r2SCAN+rVV10 gives PtB2S4O16 (P-1) a hole mass along the a-axis of 10 mₑ.

r²SCAN predicts that ZrHf7O16 (#2) has an effective hole mass along a direction tilted 44° from the normal to the b–c plane of 1.5 mₑ, a hole effective mass at 42° from the c* axis of 2.3 mₑ and an effective mass of holes at 44° to the ac-plane normal of 16 mₑ.

r2SCAN+U predicts that V2Ba3O7 (#139) has an in-plane (ab) hole effective mass of 2.0 mₑ.

r²SCAN gives CePbLi2Se4 (#10) a hole effective mass at 18° from the c* axis of 0.49 mₑ, a hole effective mass along the b axis of 0.87 mₑ and a hole effective mass m_h* at 18° from [100] of 4.4 mₑ.

r2SCAN+rVV10 gives SnPb3Br6Cl2 (#12) a hole effective mass along the b axis of 0.91 mₑ, a hole effective mass along a direction 31° from [101] of 0.99 mₑ and a hole effective mass along a direction 12° from [10−1] of 2.2 mₑ.

r²SCAN gives Rh2CaO4 (#62) a hole effective mass along the b axis of 4.2 mₑ, a hole effective mass along c of 10 mₑ and a hole mass along the a-axis of 19 mₑ.

r²SCAN predicts that Li3UV2S6 (C2/m) has a hole effective mass along the b axis of 2.3 mₑ, an effective hole mass along a direction tilted 7° from the normal to the b–c plane of 2.4 mₑ and a hole effective mass at 7 degrees from the crystallographic c direction of 6.3 mₑ.

r²SCAN gives La2(SeO3)3 (P-1) a hole effective mass along a direction 6° from [011] of 3.8 mₑ, a hole effective mass along a direction 26° from [1−11] of 10 mₑ and a hole effective mass along a direction 8° from [11−1] of 36 mₑ.